Calculations on Ti3Si (Pm-3n) with PET-OMat-S (machine-learned potential) yield a volume per atom of 15.5 Å³/atom.
With DFT (PBEsol), we obtain for Zn7Cu intermetallic (#69) a volume per atom of 13.6 Å³/atom.
With MACE-MPA-0 (machine-learned potential), we obtain for Mn5In2Al intermetallic (#139) (remark: doubtful: it relaxed to a cell whose proportions differ from the given one's by over 8%; without LO-TO splitting) a highest optical phonon frequency at Γ of 290 1/cm.
Calculations on Ga7N5P2 (I-4m2) (+2% uniaxial strain along [001], other dimensions held) with DFT (PBEsol) yield a calculated band gap of 0.00 eV.
Calculations on Cr4FeCoAl6 intermetallic (#38) (using the FeRu4CoAl6 cell parameters) with DFT (PBEsol) yield a D(E) averaged from about 0.4 eV below to about 0.4 eV above E_F of 0.623 states/eV per atom, a spin polarization around the Fermi energy of -26.13 % and a highest spin magnetic moment among all atomic sites of 2.453 μ_B.
Calculations on Co2AgGe4 (cobalt silver germanide) (#166) with DFT (PBEsol) yield a volume per atom of 15.3 Å³/atom.
Calculations on Mn3Fe2Co (Pm) with WC yield a D(E) averaged from about 0.2 eV below to about 0.2 eV above E_F of 1.454 states/eV per atom, a spin polarization around the Fermi energy of 23.74 % and a highest spin magnetic moment among all atomic sites of 2.168 μ_B.
Calculations on C12H6N2O2S2 (#14) (at a pressure of 6 GPa) with HSE06+D3(BJ) yield a calculated band gap of 1.33 eV.
Calculations on C7H8N4Te (#4) with MACE-MPA-0+D3(BJ) (machine-learned potential) yield a volume per atom of 11.4 Å³/atom.
Calculations on C18H10Cl2N2O4 (#14) (at a pressure of 1.5 GPa) with r2SCAN+D3(BJ) yield an a of 12.08 angstrom, a b-axis lattice constant of 3.476 angstrom, a unit cell dimension c of 17.50 angstrom, a mass density of 1.946 g/cc, an average distance from each atom to its closest neighbor of 1.199 angstrom and a shortest center-to-vertex distance in the N coordination polyhedron of 1.082 angstrom.
Calculations on C3H7NO2 (#2) with r2SCAN+D3(BJ) yield an a of 5.002 angstrom, a b-axis lattice constant of 6.824 angstrom, a unit cell dimension c of 7.229 angstrom, a mass density of 1.282 g/cc and an average distance from each atom to its closest neighbor of 1.114 angstrom.
With PET-OMat-S (machine-learned potential), we obtain for RuNi5Cu4 intermetallic (#123) (remark: without LO-TO splitting) a highest optical phonon frequency at Γ of 278 1/cm.
Calculations on La4RuAg3 intermetallic (#25) with DFT (PBEsol) yield a Debye temperature derived from elastic moduli of 156.2 K.
With HSE06 hybrid DFT, we obtain for Ni2SrBa3As2O12 (#115) a calculated band gap of 0.00 eV.
With DFT (PBEsol), we obtain for MgHf4C2As (#187) (+1.6% axial strain in the [0001] direction) a volume per atom of 16.9 Å³/atom.
Calculations on RuIrO4 (Cmmm) (+1% uniaxial strain along [010]) with PBEsol+DMFT yield a calculated band gap of 0.00 eV.